DFT results

4H-SiC (P63mc), P on Si's site next to interstitial O, 4H polytype, charge 0, spin 1/2, on the hexagonal site of Si, about Cs symmetry, nucleus: P with 1 O at 1.59 Å and 3 C at 1.81 to 1.83 Å, part of the defect and with the most spin
functional: r2SCAN on HSE06 geometries
remark: this charge is never the stable one; the isotropic part lacks core polarization
isotropic ³¹P hyperfine coupling constant: 495 MHz
dipolar ³¹P hyperfine coupling T (A∥ = A_iso + 2T): 92.2 MHz

gaseous (CH3)2CNH2
functional: ωB97M-V//ωB97X-D3(BJ)
remark: not checked against measurements
IP_ad: 5.21 eV

gas-phase reaction HfCpCl3 + cyclo[NHSiH2NHSiH2] → Hf(cyclo[NSiH2NHSiH2])CpCl2 + HCl, second reactant: a molecular model of a silazane ring of two Si; surface modeled: silicon nitride
functional: ωB97M-V//ωB97X-D3(BJ)
remark: not checked against measurements; the saddle lies below the separated products; a structure keeps a stray imaginary mode; a lower saddle may exist
enthalpy of activation at 298 K (singlet pathway, from separated reactants): 50.1 kJ/mol

a-TiO2 (4.1 OH/nm²), reaction [C5H6N]* + Ru(tmm)(CO)3 → [C5H6N]Ru(tmm)(CO)2* + CO (Ru(tmm)(CO)3 = tricarbonyl(trimethylenemethane)ruthenium) at a full inhibitor layer of pyridine (bound by pyridine + H* → C5H6N*; 1.4 per nm²), less one molecule per cell,, 1.46 nm² cell
functional: r2SCAN+rVV10
remark: an unconfirmed saddle; one patch of a glass that a learned potential made
Bader partial charge on the reacting N atom in the transition-state structure: -1.35 e
Bader partial charge on the reacting Ru atom in the transition-state structure: 0.78 e
Bader partial charge on the reacting C atom in the transition-state structure: 1.18 e

(0001)-oriented α-Al2O3 with a hydroxylated surface (15.3 bridging OH sites/nm²), band of the antisymmetric C-H stretch of CH3 bonded to C (4 modes per cell) at the reacting site after the step O-H* + Hf(MeCp)2Me(OMe) → O-Hf(MeCp)2(OMe)* + CH4, 1.4 nm² cell
functional: rev-vdW-DF2
remark: such values missed their lab check in r2SCAN+rVV10; the product may have lower forms
mean harmonic wavenumber weighted by IR intensity: 2976 cm⁻¹

Al(CH3)2 adsorbed on Al-terminated θ-CuAl2(001) precovered with 15.7 Al per nm², 1.46 nm² cell
functional: RPBE//rev-vdW-DF2
remark: the same calculation in rev-vdW-DF2 missed its lab check on clean surfaces
E_form (ref. Al(s), CH4(g), H2(g)): 1.20 eV
change in E_ads with respect to the pristine surface (positive = less strongly bound): -0.19 eV

pristine ruthenium (0001) substrate, C atom (bonded to H, 2 C and Hf, and to Ru of the surface) of intact adsorbed HfCp2Cl2, coverage 0.99 per nm²
functional: RPBE ΔSCF on r2SCAN+rVV10 geometries
remark: not checked against measurements; at best metastable, as a reacted form is lower
core-level C 1s binding-energy shift (relative to C bonded to H, 2 C and Hf in gaseous HfCp2Cl2, after adding the adsorbate-free surface's work function): -0.95 eV

Mo((CH3)3CN)2(N(CH3)2)2 adsorbed on Mo(110)
functional: rev-vdW-DF2
minimum Mo(ads)-Mo(surf) bond distance: 2.67 Å
shortest N-Mo distance (adsorbate N, surface Mo): 1.98 Å
r(C–C) within the adsorbate: 1.54 Å
maximum Mo–N bond distance in the adsorbate: 2.19 Å
maximum C–N bond distance in the adsorbate: 1.49 Å

gaseous NbBr5⁻, doublet, anion of: niobium pentabromide
functional: ωB97X-D3(BJ)
Hirshfeld charge q(Nb): 0.47 e
minimum Hirshfeld charge on a single Br atom: -0.35 e
maximum Hirshfeld atomic charge q_max(Br): -0.24 e
Hirshfeld spin on Nb: 0.82
lowest Hirshfeld atomic spin density among the Br atoms: 0.01
maximum Hirshfeld spin population on a single Br atom: 0.06

low-cristobalite SiO2(101) with 4.9 single silanol groups per square nanometre, reaction O-Zr(C5H5)(NMe2)2* → O-ZrH(C5H5)(NMe2)* + MeN=CH2 (β-hydride elimination; following O-H* + ZrCp(NMe2)3 → O-Zr(C5H5)(NMe2)2* + HNMe2; the grafted Zr is bonded to one O of the surface), 1.63 nm² cell
functional: ωB97M-V//r2SCAN+rVV10
remark: not checked against measurements
energy change of reaction, final state = separated products: 2.30 eV
reaction energy to the separated products at the best site found: 2.24 eV
reaction energy, final state = products on the surface before desorption: 1.65 eV
product desorption energy: 0.65 eV

non-crystalline In–Ga–Zn oxide with [In]:[Ga]:[Zn] = 10:1:1, O atom (bonded to 3 In and 1 Zn; 2.82 Å from the defect) at interstitial H (charge -1; as a hydroxyl; nearest metals Zn at 2.3 Å, Ga at 2.4 Å, In at 2.6 Å, In at 2.6 Å and In at 2.9 Å)
functional: r²SCAN
remark: such values missed their lab check; a learned potential made the glass; it may ionize in a larger cell; metals trap two of the electrons, and in HSE06 such forms are almost never as stable as charge +1; includes a lasting rearrangement of the glass
¹⁷O NMR quadrupolar coupling parameter C_Q: 2.59 MHz
EFG asymmetry parameter η: 0.48

amorphous HfO2 with 6.7 F per nm², ligand transfer F* + In(CH3)3 → CH3* + InF(CH3)2, which hands CH3 to a top Hf atom (originally bonded to 5 F and 1 O), 1.19 nm² cell
functional: RPBE//r2SCAN+rVV10
remark: r2SCAN+rVV10 missed its lab check on barriers; a higher saddle may lie on the way; a lower path may exist; one patch of a glass that a learned potential made; the barrier may be largely the molecule's release from another site; the surface is metastable, as it has a lower form
activation energy from the adsorbed state: 0.57 eV
E_TS relative to the separated reactants: 0.78 eV
activation energy of the reverse reaction, measured from the adsorbed products: 0.12 eV